Calculated properties

DFT (r2SCAN) gives SrCrO4 (space group I41/a) a bulk modulus B$_{0}$ of 77 GPa. r²SCAN+rVV10 predicts that PbBiHfO4Cl (space group P21/c) has a bulk modulus B$_{0}$ of 57 GPa. DFT (r2SCAN) predicts that Mg$_{5}$Al$_{6}$O$_{14}$ (space group No. 10) has a bulk modulus B$_{0}$ of 183 GPa. r²SCAN+rVV10 gives Bi$_{4}$As$_{2}$Se$_{3}$ (space group No. 164) a bulk modulus B$_{0}$ of 43 GPa. DFT (r2SCAN) predicts that GdTa$_{7}$O$_{19}$ (space group No. 188) has a bulk modulus B$_{0}$ of 202 GPa. DFT (r2SCAN) predicts that Zr4Nb4Ni (space group Cmcm) has a bulk modulus B$_{0}$ of 127 GPa. DFT (r2SCAN) gives chalcopyrite ZnSnN$_{2}$ (space group No. 122) a bulk modulus B$_{0}$ of 152 GPa. DFT (r2SCAN) predicts that SrCu$_{9}$Au$_{4}$ (space group No. 162) has a bulk modulus B$_{0}$ of 87 GPa. r²SCAN+rVV10 gives Sr2Pr3As4Br (space group P63/mmc) a bulk modulus B$_{0}$ of 53 GPa. DFT (r2SCAN) gives VO$_{2}$F (space group No. 176) a bulk modulus B$_{0}$ of 26 GPa. r²SCAN+rVV10 predicts that Bi$_{2}$Po$_{3}$ (space group No. 166) has a bulk modulus B$_{0}$ of 35 GPa. DFT (r2SCAN) predicts that GeSi4C5 (space group I-4) has a bulk modulus B$_{0}$ of 220 GPa. r²SCAN+U predicts that MgMnO$_{2}$ (space group No. 166) has a bulk modulus B$_{0}$ of 163 GPa. DFT-PBEsol gives Ti$_{3}$Co$_{3}$BeB$_{2}$ (space group No. 189) a bulk modulus B$_{0}$ of 229 GPa. r²SCAN+rVV10 gives PbSnO$_{3}$ (space group No. 148) a bulk modulus B$_{0}$ of 48 GPa. DFT (r2SCAN) predicts that Ti$_{8}$N$_{7}$ (space group No. 212) has a bulk modulus B$_{0}$ of 254 GPa. r²SCAN+rVV10 predicts that BiCoSe (space group P213) has a bulk modulus B$_{0}$ of 106 GPa. DFT (r2SCAN) gives Mg31ZnO32 (space group P4/mmm) a bulk modulus B$_{0}$ of 168 GPa. DFT (r2SCAN) gives LiBeSb (space group No. 216) a bulk modulus B$_{0}$ of 58 GPa. DFT (r2SCAN) gives HfP2O7 (space group P21/c) a bulk modulus B$_{0}$ of 34 GPa. DFT (r2SCAN) gives Sc4GaGe3O4 (space group P3m1) a bulk modulus B$_{0}$ of 108 GPa. r²SCAN+rVV10 predicts that Tl$_{4}$WO$_{5}$ (space group No. 79) has a bulk modulus B$_{0}$ of 51 GPa. r²SCAN+U predicts that HgNiMn$_{2}$O$_{6}$ (space group No. 12) has a bulk modulus B$_{0}$ of 75 GPa. DFT (r2SCAN) gives Cs$_{2}$TlGaTe$_{4}$ (space group No. 15) a bulk modulus B$_{0}$ of 16 GPa. DFT (r2SCAN) gives MgCuSi (space group No. 194) a bulk modulus B$_{0}$ of 83 GPa. DFT (r2SCAN) predicts that SiB$_{2}$S$_{3}$ (space group No. 148) has a bulk modulus B$_{0}$ of 26 GPa. r²SCAN+rVV10 predicts that AuS (space group P21/c) has a bulk modulus B$_{0}$ of 39 GPa. DFT (r2SCAN) predicts that Sr4CdSi (space group P21/m) has a bulk modulus B$_{0}$ of 25 GPa. r²SCAN+U predicts that RhTiTaO$_{6}$ (space group No. 102) has a bulk modulus B$_{0}$ of 243 GPa. r²SCAN+rVV10 gives ordered Hf$_{0.5}$Zr$_{0.5}$Br$_{4}$ (space group No. 5) a bulk modulus B$_{0}$ of 22 GPa. DFT (r2SCAN) gives Cs$_{2}$Co$_{2}$PtTe$_{6}$ (space group No. 14) a bulk modulus B$_{0}$ of 34 GPa. DFT-PBEsol gives Zr$_{2}$CS MAX phase a bulk modulus B$_{0}$ of 182 GPa. Experiment gives it a bulk modulus of 186 GPa (MAX phase).